{"formula": "Mo2Ti2SiB6", "sg": "No. 65", "xc": "DFT (PBEsol)", "average volume per atom [A^3/atom]": 9}
{"formula": "Re3Ta5Sc6N16", "sg": "No. 38", "xc": "DFT (PBEsol)", "magnetic moment per atom [Bohr magnetons per atom]": 0.0}
{"formula": "SrB12O19", "sg": "Pmn21", "xc": "DFT (r2SCAN)", "D_calc [g/cm^3]": 3.47, "signed distance to the hull of all other phases (positive above) [meV atom⁻¹]": 16, "atomization energy per atom [eV per atom]": 6.70}
{"formula": "Ti7Rh10Ga3", "sg": "P4/mmm", "xc": "DFT (r2SCAN)", "magnetic moment per atom [Bohr magnetons per atom]": 0.0}
{"formula": "Sn5AgPt4(1 0 0) surface", "sg": "No. 63", "xc": "DFT (r2SCAN)", "surface formation energy [J m⁻²]": 0.9}
{"formula": "CaY4N4", "sg": "P2/m", "xc": "DFT (PBEsol)", "ΔHf [eV per atom]": -1.6}
{"formula": "HeLu12N6", "sg": "No. 187", "xc": "DFT (r2SCAN)", "ΔHf [eV per atom]": -1.2}
{"formula": "CoGe2Si2", "sg": "No. 100", "xc": "DFT (r2SCAN)", "theoretical VBM–CBM gap [eV]": 0.0}
{"formula": "GaCu5Si2Se8(1 -1 1) surface", "sg": "No. 1", "xc": "DFT (r2SCAN)", "surface formation energy [J m⁻²]": 0.3}
{"formula": "Be3MgTe4", "sg": "No. 31", "xc": "hybrid DFT (HSE06)", "theoretical VBM–CBM gap [eV]": 3.0}
{"formula": "Sc2TeS2", "sg": "No. 43", "xc": "DFT (r2SCAN)", "magnetic moment per atom [Bohr magnetons per atom]": 0.0}
{"formula": "wurtz-kesterite ZnAg2SiS4", "xc": "hybrid DFT (HSE06)", "magnetic moment per atom [Bohr magnetons per atom]": 0.0}
{"formula": "ZnH2O", "sg": "No. 198", "xc": "DFT (r2SCAN)", "shear modulus of elasticity [GPa]": 15, "Young's modulus (Y) [GPa]": 40}
{"formula": "pseudocubic Si3P4(1 0 0) surface", "sg": "No. 215", "xc": "DFT (r2SCAN)", "ionization potential [eV]": 5.3}
{"formula": "HgAl2O4", "sg": "Fd-3m", "xc": "HSEsol", "magnetic moment per atom [Bohr magnetons per atom]": 0.0}
{"formula": "Rb2(NO2)Br", "sg": "Pmc21", "xc": "HSE06+D3", "ΔHf [eV per atom]": -1.3}
{"formula": "GaMg6AgSe8", "sg": "No. 216", "xc": "DFT (r2SCAN)", "shear modulus of elasticity [GPa]": 16, "Young's modulus (Y) [GPa]": 43}
{"formula": "Hg2P2Se6", "sg": "No. 12", "xc": "hybrid DFT (HSE06)", "theoretical VBM–CBM gap [eV]": 1.7}
{"formula": "Ag16BiB15O32", "sg": "P1", "xc": "r²SCANh", "theoretical VBM–CBM gap [eV]": 2.5}
{"formula": "Al2CuNdLa2O9", "sg": "No. 165", "xc": "DFT (r2SCAN)", "remark": "4f moments left out", "largest local moment [μ_B]": 1.04, "spontaneous magnetization [T]": 0.00, "FM stabilisation energy against the most favourable competing order [meV per magnetic atom]": -6}
{"formula": "Sc7CuO12", "sg": "No. 146", "xc": "DFT (r2SCAN)", "compression modulus [GPa]": 185}
{"formula": "ZrSb3", "sg": "P21/m", "xc": "r²SCAN+D3", "D_calc [g/cm^3]": 7.41, "signed distance to the hull of all other phases (positive above) [meV atom⁻¹]": 74, "density of states at the Fermi level [per eV per atom]": 0.28}
{"formula": "FeSc2", "sg": "No. 2", "xc": "DFT (r2SCAN)", "average volume per atom [A^3/atom]": 20}
{"formula": "Re5WHf2Y", "sg": "No. 20", "xc": "DFT (r2SCAN)", "ΔHf [eV per atom]": -0.3}